First-principles data

β-ZrF₄(100) carrying one extra ZrF₄ formula unit, reaction Zr* + 4 F* + DME(g) → ZrF4(DME)(g) (DME = 1,2-dimethoxyethane) at the added Zr atom (originally bonded to 6 F), A = 1.54 nm² per surface cell | HSE06-D3(BJ)//r²SCAN+rVV10 (remark: not checked against measurements) | overall reaction energy per atom removed 0.44 eV
LaCl3(10-10), reaction La* + 3 Cl* + 2 PF3(g) → La vacancy + LaCl3(PF3)2(g) at a top La atom (originally bonded to 8 Cl), 1.96 nm² cell | r²SCAN+rVV10 (remark: not checked against measurements) | overall reaction energy per atom removed 4.05 eV